Calculations on orthorhombic MgBaTe2 (Pnma) with r2SCAN+rVV10 yield a root-mean-square displacement of tellurium atoms along a at 298 K of 0.116 Å, a square root of the b-axis mean-square displacement of Te at 298 K of 0.113 Å and an rms thermal displacement of Te atoms parallel to c at 298 K of 0.115 Å.
Calculations on CaPtSbO6 (P-31c) with DFT-r2SCAN yield an rms thermal displacement of Ca atoms parallel to c at 298 K of 0.079 Å, an rms displacement of Ca perpendicular to c at 298 K of 0.086 Å, an rms thermal displacement of Pt atoms parallel to c at 298 K of 0.072 Å, an rms displacement of Pt perpendicular to c at 298 K of 0.058 Å, an rms thermal displacement of Sb atoms parallel to c at 298 K of 0.078 Å and an rms displacement of Sb perpendicular to c at 298 K of 0.064 Å.
With r2SCAN+U, we obtain for trigonal CoGeRuO6 (P-31c) an rms thermal displacement of Co atoms parallel to c at 298 K of 0.075 Å, an rms displacement of Co perpendicular to c at 298 K of 0.066 Å, an rms thermal displacement of Ge atoms parallel to c at 298 K of 0.072 Å, an rms displacement of Ge perpendicular to c at 298 K of 0.059 Å, an rms thermal displacement of Ru atoms parallel to c at 298 K of 0.065 Å and an rms displacement of Ru perpendicular to c at 298 K of 0.053 Å.
With DFT-r2SCAN, we obtain for wurtzite ZnS (P63mc) an rms thermal displacement of Zn atoms parallel to c at 298 K of 0.102 Å, an rms displacement of Zn perpendicular to c at 298 K of 0.102 Å, an rms thermal displacement of S atoms parallel to c at 298 K of 0.088 Å and an rms displacement of S perpendicular to c at 298 K of 0.090 Å.
Calculations on rhombohedral CrMnK3O8 (R3m) with DFT-r2SCAN yield an rms thermal displacement of K atoms parallel to c at 298 K of 0.125 Å, an rms displacement of K perpendicular to c at 298 K of 0.167 Å, an rms thermal displacement of Mn atoms parallel to c at 298 K of 0.108 Å, an rms displacement of Mn perpendicular to c at 298 K of 0.129 Å, an rms thermal displacement of Cr atoms parallel to c at 298 K of 0.107 Å and an rms displacement of Cr perpendicular to c at 298 K of 0.112 Å.
Calculations on orthorhombic In2Cu2O5 (Pna21) with DFT-r2SCAN yield a root-mean-square displacement of oxygen atoms along a at 298 K of 0.074 Å, a square root of the b-axis mean-square displacement of O at 298 K of 0.083 Å and an rms thermal displacement of O atoms parallel to c at 298 K of 0.073 Å.
With DFT-r2SCAN, we obtain for trigonal SnBiLaO6 (P-31c) an rms thermal displacement of La atoms parallel to c at 298 K of 0.069 Å, an rms displacement of La perpendicular to c at 298 K of 0.087 Å, an rms thermal displacement of Bi atoms parallel to c at 298 K of 0.078 Å, an rms displacement of Bi perpendicular to c at 298 K of 0.062 Å, an rms thermal displacement of Sn atoms parallel to c at 298 K of 0.081 Å and an rms displacement of Sn perpendicular to c at 298 K of 0.064 Å.
With r2SCAN+U, we obtain for NiPtO3 (R-3) an rms thermal displacement of Ni atoms parallel to c at 298 K of 0.066 Å, an rms displacement of Ni perpendicular to c at 298 K of 0.063 Å, an rms thermal displacement of Pt atoms parallel to c at 298 K of 0.053 Å, an rms displacement of Pt perpendicular to c at 298 K of 0.047 Å, an rms thermal displacement of O atoms parallel to c at 298 K of 0.071 Å and an rms displacement of O perpendicular to c at 298 K of 0.066 Å.
Calculations on orthorhombic Sr2BaS3 (Immm) with r2SCAN+rVV10 yield a root-mean-square displacement of barium atoms along a at 298 K of 0.095 Å, a square root of the b-axis mean-square displacement of Ba at 298 K of 0.089 Å, an rms thermal displacement of Ba atoms parallel to c at 298 K of 0.095 Å, a root-mean-square displacement of strontium atoms along a at 298 K of 0.094 Å, a square root of the b-axis mean-square displacement of Sr at 298 K of 0.099 Å and an rms thermal displacement of Sr atoms parallel to c at 298 K of 0.093 Å.
With DFT-r2SCAN, we obtain for monoclinic RhLa2CaO6 (P21/c) a root-mean-square displacement of rhodium atoms along a at 298 K of 0.056 Å, a square root of the b-axis mean-square displacement of Rh at 298 K of 0.056 Å, an rms thermal displacement of Rh atoms parallel to c at 298 K of 0.057 Å, a root-mean-square displacement of oxygen atoms along a at 298 K of 0.088 Å, a square root of the b-axis mean-square displacement of O at 298 K of 0.089 Å and an rms thermal displacement of O atoms parallel to c at 298 K of 0.091 Å.
Calculations on BaCaMgAsP (Cmc21) with r2SCAN+rVV10 yield a root-mean-square displacement of barium atoms along a at 298 K of 0.098 Å, a square root of the b-axis mean-square displacement of Ba at 298 K of 0.097 Å, an rms thermal displacement of Ba atoms parallel to c at 298 K of 0.133 Å, a root-mean-square displacement of calcium atoms along a at 298 K of 0.096 Å, a square root of the b-axis mean-square displacement of Ca at 298 K of 0.113 Å and an rms thermal displacement of Ca atoms parallel to c at 298 K of 0.092 Å.
Calculations on Cu2NiO4 (C2/c) with r2SCAN+U yield a root-mean-square displacement of oxygen atoms along a at 298 K of 0.080 Å, a square root of the b-axis mean-square displacement of O at 298 K of 0.070 Å and an rms thermal displacement of O atoms parallel to c at 298 K of 0.078 Å.